Formula  Space group  Case  Functional  Remark  Result  expt.
UNi<sub>2</sub>Si<sub>2</sub>  I4/mmm  -  r2SCAN  -  max. atomic moment 2.13 Bohr magnetons; μ_0M_s 0.00 T; absolute value of the spin polarization at E<sub>F</sub> 0.0 %; min(E<sub>non</sub>-FM) − E<sub>FM</sub> -102 meV per magnetic atom  -
CaPtAl<sub>4</sub>Si<sub>2</sub>(10-17) surface  R-3m  -  r2SCAN  -  surface energy γ 1.16 J m-2  -
KNiAs(101) surface  Pnma  -  r2SCAN  -  surface energy γ 0.32 J m-2  -
ThSe  Fm-3m  -  r2SCAN+rVV10  -  net spin moment 0.00 μ_B/atom  -
Na<sub>5</sub>(N<sub>3</sub>)Cl<sub>4</sub>  C2/m  -  DD-RSH-CAM  -  theoretical energy gap 7.72 eV  -
α-PbO2  Pbcn  -  optB86b-vdW  -  net spin moment 0.00 μ_B/atom  -
ThSi(111) surface  Cmcm  -  PBE  -  surface energy γ 1.14 J m-2  -
cadmium in copper at −0.8 GPa and 445 °C  -  -  PBEsol  positive pressure is hydrostatic tension  exchange barrier 0.451 eV  -
NbP  I4<sub>1</sub>md  -  r2SCAN  -  ρ 6.44 g/cm3; E<sub>compound</sub> − E<sub>competing</sub> phases -166 meV atom⁻¹; cohesive energy per atom 6.02 eV/atom; Fermi-level density of states 0.05 per eV per atom  density 6.5 g/cm³ (tetragonal, 298 K)
850 °C-grown Ge with 10^20.03/cm³ Ga doping  -  -  VASP (PBEsol)  -  log10 p (cm^-3) 20.03; common logarithm of the solubility per cubic centimeter 20.93; thermodynamic supersaturation -0.679 eV  -
cubic perovskite LaCoO<sub>3</sub>  -  element: O, temperature: 1200, vacancies: 2  PET-MAD, by classical dynamics  an upper limit  log₁₀ D*(O) (value or upper bound, 1200 K, 2% O vacancies, uMLIP MD) -8.19 cm²/s; log₁₀ O-ion conductivity (or upper bound) at 1200 K with 2% O vacancies from MD with a universal interatomic potential -2.67 S/cm  -
KTlZn<sub>2</sub>F<sub>6</sub>  Fm-3m  -  r2SCAN  -  theoretical min. direct gap 5.33 eV  -
H<sub>2</sub>N–Si–Si–SH dimer with one O atom inserted into the dimer bond  -  -  PBE  -  destabilization energy from strain and crowding 0.10 eV per dimer  -
RuAsSe  P21/c  -  r2SCAN+rVV10  -  ρ 8.00 g/cm3; cohesive energy per atom 4.71 eV/atom  density 8.11 g/cm³ (arsenopyrite type, 298 K, X-ray density)
La<sub>2</sub>Pa<sub>6</sub>As<sub>7</sub>  Fm-3m  -  r2SCAN  -  net spin moment 0.00 μ_B/atom  -
La<sub>2</sub>RuPd(001) surface  Amm2  -  RPBE  -  DFT-RPBE adsorption energy E<sub>ads</sub> of N -0.18 eV  -
K<sub>2</sub>Co<sub>2</sub>O<sub>3</sub>  C2  -  r2SCAN+U  -  theoretical energy gap 2.31 eV  -
AcNi(010) surface  Cmcm  -  r2SCAN  -  r²SCAN adsorption energy E<sub>ads</sub> of molecularly adsorbed CH<sub>4</sub> -0.08 eV  -
zinc-doped GaAs with a dopant concentration of 10^19.35 cm⁻³, annealed at 450 °C after growth at 625 °C, an anion share of 1 and a hydrogen partial pressure of 10^−2 bar  -  -  VASP (PBEsol)  in holes, at the solubility limit  log10 of the doping limit per cubic centimeter 20.46  -
CsPaO<sub>3</sub>  Cmmm  -  r2SCAN+rVV10  -  net spin moment 0.00 μ_B/atom  -
Bi<sub>2</sub>MgGeO<sub>6</sub>  R3  -  r2SCAN  -  net spin moment 0.00 μ_B/atom  -
CsPt<sub>2</sub>Zn(001) surface  Cmmm  -  PBE  -  surface energy γ 0.28 J m-2  -
beryllium-doped GaP with a dopant concentration of 10^19.1 cm⁻³, grown at 900 °C and anion share 0.5  -  -  VASP (PBEsol with hybrid band edges)  -  log10 p (cm^-3) 19.03; thermal ionisation energy of the acceptor 0.0392 eV; thermodynamic supersaturation -0.126 eV  -
InAs/Ga<sub>2</sub>AsSb heterostructure with a cation-first interface and +0.5% strain in Ga<sub>2</sub>AsSb  -  -  PBEsol  -  magnitude of the barrier strain 2.82 %  -